Simulation summary

According to r²SCAN+rVV10, a C atom (bonded to O and W, and to 2 Ta of the surface; one of 2 alike) of intact adsorbed W(CO)6 on distorted, bare (100) slab of cubic TaN (coverage 0.65 per nm²) (remark: the thin slab distorts; the surface is metastable, as it has a lower form; a lower magnetic state wasn't used) has a d_C-O of 1.28 Å, a d_C-W of 2.27 Å, a shortest adsorbate–surface C–Ta distance of 2.05 Å, a d$_{max}$(C–Ta_surf) of 2.47 Å and a height above the topmost non-hydrogen atom of the adsorbate-free surface of 1.3 Å.
According to r²SCAN+rVV10, a C atom (in C5H7O2; bonded to O and 2 C, and to Rh of the surface; one of 2 alike) of the adsorbed product of the step Cu(acac)2 → Cu(acac)* + acac* on bare Rh(111) (coverage 1.01 per nm²) (remark: the product may have lower forms) has a d_C-O of 1.38 Å, a shortest C-C bond distance of 1.49 Å, a largest bond length d(C–C) of 1.51 Å, an adsorbate–substrate bond distance d(C–Rh) of 2.08 Å and a height above the topmost non-hydrogen atom of the adsorbate-free surface of 2.0 Å.
At the r²SCAN+rVV10 level, a C atom (in C5H7O2, which has no bond to the surface; bonded to O and 2 C; one of 2 alike) of reacted acetylacetone (enol) (split into C5H7O2 (with no bond to the surface) and H (on N)) on AlN(10-10) slab with each top Al terminated by a single NH$_2$ and each top N by a single H (coverage 1.08 per nm²) (remark: other products may be lower) shows a d_C-O of 1.27 Å, a shortest C-C bond distance of 1.40 Å, a largest bond length d(C–C) of 1.51 Å and a height above the topmost non-hydrogen atom of the adsorbate-free surface of 2.0 Å.
At the r²SCAN+rVV10 level, a C atom (in C5H7O2; bonded to O and 2 C; one of 2 alike) of reacted acetylacetone (enol) (split into C5H7O2 (on Al) and H (on O)) on hydroxylated (1-102) surface of α-Al$_2$O$_3$ with OH coverages of 4.1 nm⁻² (terminal) and 4.1 nm⁻² (bridging) (coverage 0.82 per nm²) (remark: other products may be lower) shows a d_C-O of 1.28 Å, a shortest C-C bond distance of 1.42 Å, a largest bond length d(C–C) of 1.51 Å and a height above the topmost non-hydrogen atom of the adsorbate-free surface of 1.3 Å.
According to r²SCAN+rVV10, a C atom (in C4FeO4; bonded to O and Fe; one of 4 alike) of the adsorbed product of the step Fe(CO)5 → Fe(CO)4* + CO on (0001) surface of β-Si$_3$N$_4$ with NH$_2$ and NH coverages of 6.0 and 6.0 nm⁻² (coverage 0.67 per nm²) (remark: the product may have lower forms) has a d_C-O of 1.16 Å, a d_C-Fe of 1.78 Å and a height above the topmost non-hydrogen atom of the adsorbate-free surface of 2.1 Å.
At the r²SCAN+rVV10 level, a C atom (in C5H7O2; bonded to O and 2 C; one of 2 alike) of reacted acetylacetone (enol) (split into C5H7O2 (on Zn) and H (on O)) on wurtzite (B4) ZnO with a bare (10-10) surface (coverage 0.75 per nm²) (remark: other products may be lower) shows a d_C-O of 1.28 Å, a shortest C-C bond distance of 1.40 Å, a largest bond length d(C–C) of 1.49 Å and a height above the topmost non-hydrogen atom of the adsorbate-free surface of 2.5 Å.